Computed values

Within r2SCAN, an O atom (bonded to 2 In and 1 Ga; 3.54 Å from the defect) at an O vacancy holding two H (charge +2; as one H on metal and a hydroxyl; the missing O was bonded to 2 In and 1 Ga; nearest metals Ga at 1.9 Å, In at 2.3 Å, In at 2.3 Å, Ga at 3.6 Å and In at 3.7 Å) in amorphous indium-gallium oxide (1:1 In:Ga) (remark: such values missed their lab check; a learned potential made the glass) is found to have a quadrupole coupling C_Q of ¹⁷O of 5.40 MHz and a field-gradient asymmetry η of 0.13. Within r2SCAN, the (111) twin boundary in the monoclinic phase of HfO₂ is found to have a shortest Hf-Hf distance of 3.25 Å, a shortest Hf-O distance of 1.97 Å and a shortest O-O distance of 2.42 Å.